Simulation summary

Ti substituting for Nb (site 2 of 2) in NbSe2 in P63/mmc (25% Ti) was studied in LDA, where its mean density of states in a window of roughly ±0.4 eV centred on E$_{F}$ equals 0.596 states/eV per atom. Within r²SCAN, the point defect N$_{\mathrm{i}}^{×}$ in Ir$_{6}$NbTi$_{5}$ in Immm, #71 (cell size N$_{atoms}$ = 24) (remark: doubtful: the average over energy may be far from the value at the Fermi level itself, and can even change the other way) is found to have a mean density of states in a window of roughly ±0.4 eV centred on E$_{F}$ of 0.465 states/eV per atom. The point defect Fe$_{\mathrm{Pd}}$ (site 2 of 2) in TiAl3-type Pd$_{3}$V (1-in-24 replacement) was studied in r²SCAN (remark: doubtful: the cells may be in different spin or electronic states, so their differences needn't come from the stated change), where its mean density of states in a window of roughly ±0.4 eV centred on E$_{F}$ equals 0.760 states/eV per atom, its DOS spin polarization near E$_{F}$ equals -9.35 %, its net μ$_{spin}$ per cell equals 2.452 μ_B and its largest atomic spin magnetic moment equals 3.321 μ_B. Within HSE, Ta$_{4}$B$_{7}$P in Pmm2, #25 (intermediate pair) is found to have a mean density of states in a window of roughly ±0.4 eV centred on E$_{F}$ of 0.297 states/eV per atom. Au$_{5}$Ni$_{14}$Li in I4/m, #87 was studied in r²SCAN, where its mean density of states in a window of roughly ±0.4 eV centred on E$_{F}$ equals 1.068 states/eV per atom, its DOS spin polarization near E$_{F}$ equals -70.67 % and its largest atomic spin magnetic moment equals 0.703 μ_B. Within OFR2, a neutral Mn-on-Au antisite (site 3 of 5) in MnAu12Ag3 in P4/mmm (32-atom cell) is found to have a mean density of states in a window of roughly ±0.4 eV centred on E$_{F}$ of 0.335 states/eV per atom, a DOS spin polarization near E$_{F}$ of -6.90 %, a net μ$_{spin}$ per cell of 13.11 μ_B and a largest atomic spin magnetic moment of 4.188 μ_B. Within LDA, CdPd$_{3}$ in Pm$\bar{3}$m, #221 is found to have a mean density of states in a window of roughly ±0.4 eV centred on E$_{F}$ of 0.891 states/eV per atom. Pt$_{3}$SSe$_{3}$Te$_{2}$ in Cm, #8 was studied in TASK, where its mean density of states in a window of roughly ±0.4 eV centred on E$_{F}$ equals 0.173 states/eV per atom. Ca5Pt2 in C2/c was studied in r2SCAN+SOC, where its mean density of states in a window of roughly ±0.4 eV centred on E$_{F}$ equals 0.528 states/eV per atom. The point defect Vac$_{\mathrm{V}}^{×}$ in Al$_{5}$Mn$_{2}$V in I4/mmm, #139 (cell size N$_{atoms}$ = 32) was studied in GGA-PBEsol, where its mean density of states in a window of roughly ±0.4 eV centred on E$_{F}$ equals 0.495 states/eV per atom, its DOS spin polarization near E$_{F}$ equals -21.19 %, its net μ$_{spin}$ per cell equals 17.16 μ_B and its largest atomic spin magnetic moment equals 2.252 μ_B. Within r²SCAN, TaZrBa$_{2}$O$_{6}$ in Fm$\bar{3}$m, #225 is found to have a mean density of states in a window of roughly ±0.4 eV centred on E$_{F}$ of 0.195 states/eV per atom, a G$_{Hill}$ of 94.87 GPa, a Hill-averaged Young's modulus of 241.5 GPa, a C$_{11}$ of 342.2 GPa, a C$_{12}$ of 94.39 GPa and a C$_{44}$ of 79.26 GPa. The point defect Sn$_{\mathrm{Fe}}$ in L12-ordered PtFe$_{3}$ (1-in-24 replacement) was studied in GGA-PBEsol, where its mean density of states in a window of roughly ±0.4 eV centred on E$_{F}$ equals 1.167 states/eV per atom, its DOS spin polarization near E$_{F}$ equals -25.13 %, its net μ$_{spin}$ per cell equals 60.38 μ_B and its largest atomic spin magnetic moment equals 2.710 μ_B. The point defect Sb$_{\mathrm{Si}}$ in CsCl-type ruthenium monosilicide (1-in-16 replacement) was studied in r2SCAN+SOC (remark: doubtful: the average over energy may be far from the value at the Fermi level itself, and can even change the other way), where its mean density of states in a window of roughly ±0.4 eV centred on E$_{F}$ equals 0.226 states/eV per atom. InNi$_{3}$Y$_{2}$Ge$_{4}$ in P$\bar{4}$m2, #115 was studied in HSE, where its mean density of states in a window of roughly ±0.4 eV centred on E$_{F}$ equals 0.292 states/eV per atom. Within r²SCAN, TiPt9Pd2 in P4/mmm is found to have a mean density of states in a window of roughly ±0.4 eV centred on E$_{F}$ of 1.077 states/eV per atom. Within GGA-PBEsol, the point defect V$_{\mathrm{Ag}}^{×}$ (site 2 of 3) in AlAg$_{5}$ in Pmmn, #59 (cell size N$_{atoms}$ = 24) is found to have a mean density of states in a window of roughly ±0.4 eV centred on E$_{F}$ of 0.304 states/eV per atom. Within HSE03, the point defect Br$_{\mathrm{Se}}$ (site 2 of 5) in Hf$_{5}$S$_{3}$Se$_{5}$Te$_{2}$ in P3m1, #156 (1-in-15 replacement) is found to have a mean density of states in a window of roughly ±0.4 eV centred on E$_{F}$ of 0.194 states/eV per atom. Within HSE, NiCo$_{8}$Cu$_{2}$ in C2/m, #12 (remark: doubtful: the cell isn't fully relaxed) is found to have a mean density of states in a window of roughly ±0.4 eV centred on E$_{F}$ of 0.273 states/eV per atom, a DOS spin polarization near E$_{F}$ of -20.17 % and a largest atomic spin magnetic moment of 2.251 μ_B. The point defect V$_{\mathrm{Ge}}^{×}$ in Pd$_{6}$Ge$_{2}$S in P31m, #157 (cell size N$_{atoms}$ = 27) was studied in HISS, where its mean density of states in a window of roughly ±0.4 eV centred on E$_{F}$ equals 0.244 states/eV per atom. Within GGA-PBEsol, the point defect Nb$_{\mathrm{Ta}}$ in W$_{7}$Ta in P$\bar{4}$m2, #115 (1-in-4 replacement) is found to have a mean density of states in a window of roughly ±0.4 eV centred on E$_{F}$ of 0.515 states/eV per atom. CaNi2SiAs in I4mm was studied in GGA-PBEsol, where its mean density of states in a window of roughly ±0.4 eV centred on E$_{F}$ equals 0.614 states/eV per atom. Within TPSS, Sc$_{8}$Se in P$\bar{6}$2m, #189 is found to have a mean density of states in a window of roughly ±0.4 eV centred on E$_{F}$ of 1.169 states/eV per atom. The point defect V$_{\mathrm{Ca}}^{×}$ in Rh$_{2}$CaGeP in I4mm, #107 (cell size N$_{atoms}$ = 25) was studied in OFR2, where its mean density of states in a window of roughly ±0.4 eV centred on E$_{F}$ equals 0.451 states/eV per atom. Within optPBE-vdW, AlCu$_{2}$Ta in P4mm, #99 is found to have a mean density of states in a window of roughly ±0.4 eV centred on E$_{F}$ of 0.388 states/eV per atom. Within rVV10, the point defect V$_{\mathrm{Hf}}^{×}$ (next to 3 S and 3 Se) in Ta$_{2}$Hf$_{3}$S$_{5}$Se$_{5}$ in P3m1, #156 (cell size N$_{atoms}$ = 45) is found to have a mean density of states in a window of roughly ±0.4 eV centred on E$_{F}$ of 0.379 states/eV per atom. LaAgGa2Al in I-4m2 was studied in r²SCAN, where its mean density of states in a window of roughly ±0.4 eV centred on E$_{F}$ equals 0.260 states/eV per atom. Ni$_{5}$Rh$_{4}$Fe$_{4}$ in P$\bar{1}$, #2 was studied in r2SCAN+rVV10, where its mean density of states in a window of roughly ±0.4 eV centred on E$_{F}$ equals 0.680 states/eV per atom, its DOS spin polarization near E$_{F}$ equals -35.10 % and its largest atomic spin magnetic moment equals 3.254 μ_B. Within HSE06+D3(BJ), NbTaZr$_{2}$Te$_{8}$ in P$\bar{3}$m1, #164 is found to have a mean density of states in a window of roughly ±0.4 eV centred on E$_{F}$ of 0.388 states/eV per atom. Within GGA-PBEsol, the point defect Mg$_{\mathrm{Ti}}$ in GaZn$_{2}$Ir$_{4}$Ti in P4/mmm, #123 (1-in-4 replacement) is found to have a mean density of states in a window of roughly ±0.4 eV centred on E$_{F}$ of 0.285 states/eV per atom. The point defect Cu$_{\mathrm{Zn}}$ (6-fold site) in Zn$_{2}$NiO$_{4}$ in Imma, #74 (1-in-8 replacement) was studied in HSE (remark: doubtful: the run may have ended in a false, metastable or unconverged electronic or spin state), where its mean density of states in a window of roughly ±0.4 eV centred on E$_{F}$ equals 0.213 states/eV per atom. The point defect Ir$_{\mathrm{Sb}}$ (5-fold site) in Sb$_{2}$AsS$_{2}$ in C2/m, #12 (1-in-12 replacement) was studied in rVV10 (remark: doubtful: the average over energy may be far from the value at the Fermi level itself, and can even change the other way), where its mean density of states in a window of roughly ±0.4 eV centred on E$_{F}$ equals 0.095 states/eV per atom. Within HSE, Tl substituting for Al in La5Ag4Al in P4/mmm (1 in 4) is found to have a mean density of states in a window of roughly ±0.4 eV centred on E$_{F}$ of 0.782 states/eV per atom.